Simulation summary

Calculations on In3NPAs in Cm (+1.6% uniaxial strain along [001], other dimensions held) with PBE yield a calculated bandgap of 0.00 eV.

Calculations on MgZnPI in P3m1 (at 8 GPa) with PBEsol yield a calculated bandgap of 1.09 eV.

Calculations on Al6Sb5Bi in P-4m2 with PBEsol yield a calculated bandgap of 0.89 eV.

With HSE06@PBE, we obtain for HfSn3Se8 in P-3m1 (-3.6% biaxial strain in the (0001) plane, other dimensions held) (remark: doubtful: the step to a band edge, which was taken from another method's bands, may not hold here) a calculated bandgap of 0.51 eV.

With PBEsol, we obtain for a 2D slab of SnGa2Te4 a calculated bandgap of 0.00 eV.

Calculations on KYBiTaO6 in P4mm with LAK yield a calculated bandgap of 2.14 eV.

With r2SCAN, we obtain for RuMo3Si8 in Cmmm (+2% uniaxial strain along [010]) a calculated bandgap of 0.00 eV.

With r2SCAN+D3(BJ), we obtain for ordered GaSe0.25S0.75 in P3m1 (+1.6% biaxial strain in the (0001) plane, other dimensions held) a calculated bandgap of 1.47 eV.

With HSE06@PBE, we obtain for Al8C4S3O in R3m (+1% biaxial strain in the (0001) plane) a calculated bandgap of 1.28 eV.

With WC, we obtain for Sc2InBN4 in P3m1 a calculated bandgap of 1.04 eV.

With PBEsol, we obtain for TiTa2Nb3N6 in P3m1 a calculated bandgap of 0.00 eV.

Calculations on Ca4CSeI2 in C2/m with HSE06@PBE yield a calculated bandgap of 1.79 eV.